Computed values

Crystal  System  Method  Remark  ⁶⁷Zn quadrupolar coupling constant C_Q [MHz]
amorphous InGaZnO4  Zn atom (bonded to 5 O at 1.98 to 2.27 Å), melt-quench model no. 3, without defects  LAK on r2SCAN geometries  such values missed their lab check; a learned potential made the glass  26.5